Calculated properties

| Compound | Symmetry | Case | Functional | Result |
|---|---|---|---|---|
| Cs2GeBr6 | Fm-3m | - | BLYP+D3(BJ) | theoretical Eg 0.98 eV |
| Ag2Cu3Al5 | Cm | Pt substituting for Ag (12-fold site), 16.7% Pt | r2SCAN | electronic DOS in a window of about ±0.4 eV centered on the Fermi energy 0.202 states/eV per atom |
| orthorhombic copper cadmium tin sulfide (Cu2CdSnS4) | Fmm2, No. 42 | - | r2SCAN | cell volume per atom 21.2 Å^3/atom |
| BaAl2Se4 | Cccm | - | r2SCAN | Voigt–Reuss–Hill shear modulus 18.11 GPa; VRH Young's modulus 45.45 GPa; Poisson's ratio (Voigt–Reuss–Hill average) 0.255; polycrystalline longitudinal elastic wave velocity vl 3.656 km/s; polycrystalline transverse sound velocity 2.098 km/s; θD from the mean sound velocity 225.2 K |